Calculated properties

Q: What does PBE give for rock-salt cerium arsenide?
A: The net magnetization is 0.38 μ_B/atom.

Task: estimate the rev-vdW-DF2 result for tetragonal CaPb2I6 [I-4m2].
Answer: net magnetization 0.00 μ_B/atom

Task: estimate the r²SCAN result for monoclinic NaC2O2 [P21/c].
Answer: net magnetization 0.00 μ_B/atom

Task: estimate the r²SCAN result for cubic rhenium trioxide.
Answer: net magnetization 0.00 μ_B/atom

Q: What does r2SCAN+rVV10 give for LaWO4Cl [Pnma]?
A: The net magnetization is 0.00 μ_B/atom.

Task: estimate the r2SCAN+rVV10 result for monoclinic ThN2H2 [P21/c].
Answer: net magnetization 0.00 μ_B/atom

Task: estimate the r²SCAN result for ZnTaAsO6 [P312].
Answer: net magnetization 0.00 μ_B/atom

Q: What does rev-vdW-DF2 give for α-germanium monosulfide?
A: The net magnetization is 0.00 μ_B/atom.

Task: estimate the r²SCAN result for Ti3Cu2Ge3 [P63/mcm].
Answer: net magnetization 0.00 μ_B/atom

Q: What does PBE give for hexagonal CsPt2 [P6/mmm]?
A: The net magnetization is 0.27 μ_B/atom.

Task: estimate the r²SCAN result for hexagonal Ni2ZrGa [P63/mmc].
Answer: net magnetization 0.00 μ_B/atom

Q: What does r2SCAN+rVV10 give for monoclinic KHgSbS3 [C2/c]?
A: The net magnetization is 0.00 μ_B/atom.

Task: estimate the r2SCAN+rVV10 result for Na2Ca2Eu [P-3m1] (remark: the magnetic order is undecided).
Answer: net magnetization 0.00 μ_B/atom

Task: estimate the PBEsol result for cubic Mn3InC [Pm-3m].
Answer: net magnetization 0.85 μ_B/atom

Q: What does r2SCAN+rVV10 give for orthorhombic K2ZnTe2 [Ibam]?
A: The net magnetization is 0.00 μ_B/atom.

Q: What does PBEsol give for periclase (magnesium oxide)?
A: The net magnetization is 0.00 μ_B/atom.

Task: estimate the r²SCAN result for monoclinic SrP2N4 [P21].
Answer: net magnetization 0.00 μ_B/atom

Task: estimate the r²SCAN result for orthorhombic BaAl2 [Imma].
Answer: net magnetization 0.00 μ_B/atom

Q: What does r²SCAN give for orthorhombic TbNi2B6 [Immm] (remark: 4f moments left out)?
A: The net magnetization is 0.00 μ_B/atom.

Task: estimate the r²SCAN result for monoclinic Pb3BrF5 [Pm].
Answer: net magnetization 0.00 μ_B/atom

Q: What does r2SCAN+rVV10 give for tetragonal Ba3ZnON2 [P4/mmm]?
A: The net magnetization is 0.00 μ_B/atom.

Task: estimate the r2SCAN+rVV10 result for orthorhombic LaNi [Cmcm].
Answer: net magnetization 0.00 μ_B/atom

Task: estimate the r2SCAN+rVV10 result for orthorhombic LaPtH [Cmcm].
Answer: net magnetization 0.00 μ_B/atom

Task: estimate the r²SCAN result for rhombohedral WCrB6 [R3m] (remark: the magnetic order is undecided).
Answer: net magnetization 0.01 μ_B/atom

Q: What does r2SCAN+rVV10 give for orthorhombic LaThAu [Pnma]?
A: The net magnetization is 0.05 μ_B/atom.

Task: estimate the r²SCAN result for Ni2SbTe [P-6m2].
Answer: net magnetization 0.00 μ_B/atom

Task: estimate the PBE result for rhombohedral CaZrNb2N4 [R-3m].
Answer: net magnetization 0.00 μ_B/atom

Q: What does r²SCAN give for rock-salt HfC [Fm-3m]?
A: The net magnetization is 0.00 μ_B/atom.

Task: estimate the r²SCAN result for hexagonal SnNbS2 [P63/mmc].
Answer: net magnetization 0.00 μ_B/atom

Task: estimate the r²SCAN result for Li3OBr [Cmcm].
Answer: net magnetization 0.00 μ_B/atom

Q: What does r²SCAN give for YPtP [P-6m2]?
A: The net magnetization is 0.00 μ_B/atom.

Q: What does r2SCAN+rVV10 give for monoclinic lithium orthotantalate [C2/m]?
A: The net magnetization is 0.00 μ_B/atom.